Simulation summary

r2SCAN+rVV10//rev-vdW-DF2 gives *CH$_3$C(O)CC(CH$_3$)O → *CH$_3$C(O)CC(CH$_2$)O + *H over Ir(211) (remark: not checked against measurements) a reaction energy (each species adsorbed separately) of -0.32 eV.
rev-vdW-DF2 predicts that CH$_2$NH(ads) → CH$_2$(ads) + NH(ads) on mixed-terminated (Al/Ir) IrAl(110) (remark: this method missed its lab check) has an activation barrier from the adsorbed reactant of 0.97 eV and an energy of the transition state relative to the gas-phase reactant of -0.70 eV.
r2SCAN + T-matrix and Boltzmann transport gives a substitutional gold impurity at the zinc site ($\mathrm{Au_{Zn}}$) in IGZO (R3m) (ordered structure, charge state +1, phonon-carrier scattering neglected, defect concentration 1×10²⁰ cm⁻³, directionally averaged) (remark: this method missed its lab check on dopants that give free carriers; the defect's scattering is probably a little low; the real, disordered material conducts heat much less well) a lattice thermal conductivity at 300 K (free paths limited by boundaries to 20 nm) of 4.61 W/(m K), a lattice thermal conductivity at 300 K (free paths limited by boundaries to 100 nm) of 7.25 W/(m K) and a lattice thermal conductivity at 300 K (free paths limited by boundaries to 1000 nm) of 11.7 W/(m K).
LAK ΔSCF on r2SCAN geometries gives an O atom (neighbours Zn at 1.91 Å (which has 4 O), Zn at 1.94 Å (4 O), Zn at 1.97 Å (4 O), Zn at 2.01 Å (4 O)) in amorphous indium zinc oxide with an atomic In:Zn ratio of 1:2 (defect-free, melt-quenched sample 2) (remark: not checked against measurements; a learned potential made the glass) a core-level O 1s binding-energy shift (relative to its element's mean in the defect-free film) of 0.23 eV.